DFT results

Al3As2Sb in Imm2
functional: PBEsol
VRH shear modulus G: 35.25 GPa
E_Hill: 89.58 GPa
Poisson's ratio (Voigt–Reuss–Hill average): 0.271
Vickers hardness predicted by an empirical model: 5.323 GPa
longitudinal wave velocity of the polycrystalline aggregate: 5.348 km/s

monoclinic Cs2SrZn2S4 in C2/m, monoclinic
functional: SevenNet-l3i5 (machine-learned potential)
VRH shear modulus G: 12.92 GPa
E_Hill: 32.57 GPa
Poisson's ratio (Voigt–Reuss–Hill average): 0.260
longitudinal wave velocity of the polycrystalline aggregate: 3.220 km/s
transverse acoustic velocity vT in polycrystalline form: 1.834 km/s
Debye temperature from elastic wave velocities: 196.6 K

HfRuVSi2 in I-4m2
functional: MACE-MPA-0 (machine-learned potential)
VRH shear modulus G: 49.78 GPa
E_Hill: 136.9 GPa
second-order elastic constant C11: 198.1 GPa
second-order elastic constant C12: 163.8 GPa
second-order elastic constant C13: 158.9 GPa
second-order elastic constant C33: 329.8 GPa

In5GaP2Sb4 in Cm
functional: PBEsol
VRH shear modulus G: 24.35 GPa
E_Hill: 62.78 GPa
highest Γ-point phonon frequency of the simulation cell: 311.7 1/cm
Poisson's ratio (Voigt–Reuss–Hill average): 0.289
Vickers hardness predicted by an empirical model: 3.676 GPa
longitudinal wave velocity of the polycrystalline aggregate: 3.880 km/s